DFT results

| compound | space group | system | method | remark | result | experiment |
|---|---|---|---|---|---|---|
| ordered Sn0.5Ge0.5Se | Pmc21 | 2D sheet, 4 layers | rev-vdW-DF2 | - | computed bandgap energy 0.17 eV | - |
| TiTaC | - | (11-20) slab, about 9 Å thick | DFT-PBEsol | - | electron work function 3.46 eV | - |
| CdMgGa4O8 | F-43m | - | r2SCAN+D3(BJ) | doubtful: it includes the strain energy of another functional's geometry | enthalpy of formation -2.14 eV/atom | - |
| (1 1 0) zinc-blende AlAs surface | - | 4.1 Å film | DFT-PBEsol | - | surface formation energy 0.67 J m⁻² | - |
| eta2-AlCu | - | neutral Vac_Cu (site 2 of 3), 30-atom cell, Cu-rich | SevenNet-0 (machine-learned potential) | - | E_form 0.74 eV | - |
| CoAgCu3 | Imm2 | - | DFT (LDA) | - | net magnetization 0.35 Bohr magnetons per atom | - |
| lautite (CuAsS) | Pnma | (100) surface, 16.9 Å film | DFT-PBEsol | - | surface formation energy 0.49 J m⁻² | - |
| monoclinic NaOH | P21/m | (010) surface, 6.7 Å film | DFT (r2SCAN) | - | surface formation energy 0.51 J m⁻² | - |
| Ni2PdAu | Pmm2 | - | DFT-PBEsol | - | maximum atom-resolved spin moment 0.738 μB | - |
| SnSi5C4Ge2 | P3m1 | neutral Vac_C (site 3 of 4), 36-atom cell | DFT-PBE | - | mean outward NN displacement Δr around the defect -0.189 angstrom; max. displacement of host atoms 1.115 angstrom | - |
| Mg3Al2O6 | R3m | N_O (site 1 of 6), 16.7% N | DFT-PBEsol | - | unit cell dimension a 3.142 angstrom; unit cell dimension c 41.47 angstrom; average distance from the dopant site to its 4 nearest neighbors 2.014 angstrom; atomic volume change ΔΩ/Ω_0 2.256 % | - |
| FeCo5 | P-6m2 | Ni_Co (site 3 of 3), 20% Ni | DFT-PBEsol | - | unit cell dimension a 2.453 angstrom; unit cell dimension c 12.08 angstrom; average distance from the dopant site to its 12 nearest neighbors 2.454 angstrom; atomic volume change ΔΩ/Ω_0 0.139 % | - |
| (1 1 0) ZB InP surface | - | 6.3 Å film | CHGNet 0.3.0 (machine-learned potential) | - | surface formation energy 0.22 J m⁻² | surface energy = 0.86 J/m² ((110) face, fracture surface energy) |
| Ba2CaMoO6 | Fm-3m | (110) surface, 8.8 Å film | DFT (r2SCAN) | - | mean distance to the closest neighbouring atom 2.119 angstrom; film thickness t from the outermost nuclear positions 8.465 angstrom; shortest interatomic distance 1.786 angstrom | - |
| V2WTa3C6 | P-6 | - | DFT-PBEsol | doubtful: the cell and its end members may not have kept one structure | ΔE_mix vs. P-6 VTaC2 and P-6 WTaC2 9.606 meV per atom | - |
| ZrAlC2 | P4/mmm | (110) surface, 11.4 Å film | DFT-PBE | - | electron work function 4.05 eV | - |
| FeCo | Cmmm | (010) surface, 8.1 Å film | DFT-PBE | - | surface formation energy 2.28 J m⁻² | - |
| C49 HfSi2 | Cmcm | (110) surface, 3.6 Å film | PW91 | - | electron work function 2.94 eV | HfSi2 (Cmcm): work function = 4.51 eV (298 K) |
| Co2CuAu3In6 | P2/m | - | SevenNet-0 (machine-learned potential) | - | mean atomic volume 20.7 Å³ per atom | - |
| (1 1 0) γ-MgAgSb surface | - | 6.9 Å film | DFT (r2SCAN) | - | density of states N(E) averaged over approximately E_F ± 0.2 eV 0.156 states/eV per atom | - |
| rock-salt LaP | Fm-3m | (001) surface, 12.0 Å film | DFT-PBEsol | doubtful | density of states N(E) averaged over approximately E_F ± 0.2 eV 0.056 states/eV per atom | - |
| Ag2AlInCl8 | P-1 | - | PBE+D3(BJ) | - | D_calc 3.723 g/cc; mean distance to the closest neighbouring atom 2.438 angstrom; unit cell dimension a 6.144 angstrom; lattice constant b 7.353 angstrom; unit cell dimension c 7.724 angstrom; average distance between Al and its 6 nearest neighbours 2.360 angstrom | - |
| (0 1 0) GaAl2P3 surface | Imm2 | 17.4 Å film | DFT-PBEsol | - | mean distance to the closest neighbouring atom 2.351 angstrom; film thickness t from the outermost nuclear positions 15.86 angstrom; shortest interatomic distance 2.321 angstrom | - |
| (11-20) MgCdZnTe3 surface | P3m1 | 9.1 Å film | PBEsol+D3 | - | EA 3.74 eV | - |
| (11-20) CdZnSSe surface | P3m1 | 6.2 Å film | revPBE | - | EA 3.79 eV | - |
| (1 0 0) Al3As2Sb surface | Imm2 | 6.2 Å film | HSE06@PBE | - | EA 4.85 eV | - |
| Ta2Ti2P3N | I4/mmm | - | SevenNet-0 (machine-learned potential) | - | enthalpy of formation -0.99 eV/atom | - |
| MgDy | Pm-3m | (110) surface, 5.3 Å film | DFT-PBEsol | - | mean distance to the closest neighbouring atom 3.227 angstrom; film thickness t from the outermost nuclear positions 3.268 angstrom; shortest interatomic distance 3.227 angstrom | - |
| (0 1 0) β-Ga2Se3 surface | - | 17.5 Å film | DFT-PBE | - | computed bandgap energy 1.30 eV | bulk Ga2Se3 (β, Cc): band gap = 1.98 eV (300 K, indirect, optical absorption) |
| HfTa2Nb2C5 | Imm2 | - | PW91 | - | mean atomic volume 11.5 Å³ per atom | - |
| Ta2NbVO10 | Pm | N substituting for O (site 2 of 10), 10% N | PW91 | doubtful: the moment doesn't fit the electron count, so bands are partly filled on this k-mesh | net magnetic moment of the simulation cell (spin only) 0.886 μB; maximum atom-resolved spin moment 0.244 μB | - |
| GaSe | - | Zn_Ga in a sheet, 1 in 18 | DFT-PBEsol | - | unit cell dimension a 3.775 angstrom; height difference Δz between the highest and lowest atoms 4.836 angstrom; average distance from the dopant site to its 4 nearest neighbors 2.435 angstrom; areal strain based on area per atom 0.904 % | - |